Sc2Ga2InN5 (#71) by vdW-DF2 => mean atomic volume 11.9 A^3/atom